CoPd2Ni4 (R3m), (11-20) surface, 6.4 Å film by optPBE-vdW -> work function Φ 4.8 eV
BaZrO3 (I4/mcm), C substituting for O (6-fold site), 1 in 24 by LDA -> total magnetization of the cell 2 μ_B, largest atomic spin magnetic moment 1.448 μ_B
lead tin oxide (Pb3SnO6) (R-3) by HSEsol -> calculated bandgap energy 1.7 eV
Ba2La2Zr3TiN10 (I4mm) by GGA-PBEsol -> formation enthalpy -1.3 eV atom⁻¹
YCuSi (P63/mmc), (11-20) surface, 6.1 Å film by r²SCAN -> mean nearest-neighbour distance 2.526 Å, slab thickness between the outermost nuclei 4.235 Å, smallest interatomic separation 2.327 Å
ErZn2 (Imma), (110) surface, 3.7 Å film by GGA-PBEsol (remark: doubtful) -> average DOS within approximately ±0.2 eV of the Fermi level 2.947 states/eV per atom
LaMnSbO6 (P312), (11-20) facet, t_film = 5.1 Å by GGA-PBEsol -> valence band maximum below the vacuum level 5.9 eV
Mn2Ag2AsS6 (C2/m), (110) facet, t_film = 10.1 Å by PET-OMat-S (machine-learned potential) (remark: not the ground state) -> γ_surf 0.4 J/m^2
In4GaNAs4 (I-4), (100) surface, 13.6 Å film by r²SCAN -> γ_surf 1.0 J/m^2
cesium aluminum selenide (CsAlSe2) (C2/c) by HSE06 -> formation enthalpy -1.3 eV atom⁻¹
silver aluminum telluride (AgAlTe2) (I-42d), titanium replacing aluminum, substituted fraction x = 1/8 by LDA -> calculated HOMO-LUMO energy gap ΔE_HL 0.000 eV
CoI2O6 (P21) by HSE06 -> smallest interatomic separation 1.803 Å
zirconium palladium oxide (ZrPd2O6) (P-31m), silver replacing palladium, substituted fraction x = 1/6 by DD-r2SCANH -> calculated widest gap in the density of states around E_F 0.373 eV, calculated HOMO-LUMO energy gap ΔE_HL 0.000 eV, total magnetization of the cell 1 μ_B, largest atomic spin magnetic moment 0.433 μ_B
MgZn4S4Te (R3m), (11-20) facet, t_film = 3.9 Å by HISS -> calculated bandgap energy 4.2 eV
Pd8SbSe2 (C2/m), (110) facet, t_film = 7.7 Å by HISS -> average DOS within approximately ±0.2 eV of the Fermi level 0.345 states/eV per atom
iron germanide (Fe3Ge) (Fm-3m), nickel replacing iron (next to 4 Fe and 4 Ge), substituted fraction x = 1/24 by GGA-PBEsol -> ΔE_sub -0.1 eV